Computed values

[r²SCAN] wurtzite indium nitride (P6_3mc, No. 186), B at an interstitial site: nearest-neighbor B-N distance (charge state +3) = 1.51 Å
[DD-RSH-CAM] ScAl7N8 (Cm, No. 8), B at an interstitial site, ordered alloy: nearest-neighbor B-N distance (charge state +3) = 1.46 Å, nearest-neighbor B-N distance (charge state +2) = 1.53 Å, nearest-neighbor B-N distance (charge state +1) = 1.59 Å, nearest-neighbor B-N distance (charge state 0) = 1.35 Å, nearest-neighbor B-N distance (charge state -1) = 1.40 Å, nearest-neighbor B-N distance (charge state -2) = 1.44 Å